| compound | symmetry | system | method | remark | result |
|---|---|---|---|---|---|
| tetragonal BiCu2In2Sb | P-4m2 | at 4 GPa | r2SCAN | doubtful: the k-mesh, or the interpolation on it, may be too coarse | near-Fermi-level density of states (DOS, window half-width ≈ 0.2 eV) 0.445 states/eV per atom |
| orthorhombic Cu3Pt | Pmm2 | -2% uniaxial strain along [010] | LDA+SOC | - | near-Fermi-level density of states (DOS, window half-width ≈ 0.2 eV) 0.354 states/eV per atom; mean magnitude of the group velocity on the Fermi surface 5.653 10⁵ m/s |
| rhombohedral ordered In0.75Ga0.25P | R-3m | - | AM05 | doubtful | near-Fermi-level density of states (DOS, window half-width ≈ 0.2 eV) 0.493 states/eV per atom |
| cubic AgPt | Fd-3m | - | AM05 | doubtful | near-Fermi-level density of states (DOS, window half-width ≈ 0.2 eV) 0.506 states/eV per atom |